First-principles data

## Al19Co6 in C2/m, argon interstitial defect
r2SCAN results
remark: with one Al atom pushed out of its site
volume that one added Ar atom takes up: 16.0 Å³

## polar orthorhombic HfO2 in Pca2_1, argon interstitial defect
r2SCAN results
volume that one added Ar atom takes up: 22.0 Å³
change of the cell's net moment with one Ar atom added: 0.00 μB

## Mg4Te3S in Pmm2, interstitial Ar
r2SCAN+rVV10 results
volume that one added Ar atom takes up: 32.7 Å³
change of the cell's net moment with one Ar atom added: 0.00 μB

## Ge2Ni5 in P6_3cm, argon interstitial defect
r2SCAN results
remark: with one Ni atom pushed out of its site
volume that one added Ar atom takes up: 23.5 Å³